{"compound": "regular Si–O bond near the SiO2/GaN interface on the polar faces", "system": "1.3 Å into the amorphous SiO2 from interface 1, the Ga face, (0001), of GaN against SiO2, total charge 0, reaction: Si-O + NH3 → Si-NH2 + H-O", "method": "r²SCAN + transition-state theory with a kT/h prefactor", "remark": "one path at one site in one model; not checked against measurements", "log10 of the zero-point-corrected forward rate per second (at 125 °C)": -29.0, "log10 of the zero-point-corrected forward rate per second (at 400 °C)": -11.6, "log10 of the zero-point-corrected reverse rate per second (at 125 °C)": -25.0, "log10 of the zero-point-corrected reverse rate per second (at 400 °C)": -9.3}
{"compound": "near-interface oxygen vacancy in a-Hf0.5Zr0.5O2/a-SiO2", "system": "5.4 Å into the amorphous SiO2 from interface 1, total charge 0, reaction: Si-Si + H2 → Si-H + H-Si", "method": "HISS + transition-state theory with a kT/h prefactor", "remark": "one path at one site in one model; not checked against measurements", "log10 of the zero-point-corrected forward rate per second (at 125 °C)": -32.7, "log10 of the zero-point-corrected forward rate per second (at 400 °C)": -13.8}